tetragonal ordered Mg₀.₅Cd₀.₅S (I4₁/amd, tetragonal) / BEEF-vdW / volume 19.7 Å³/atom
cubic BaIBr (F4̄3m, cubic) / PBEsol+D3 / volume 40.9 Å³/atom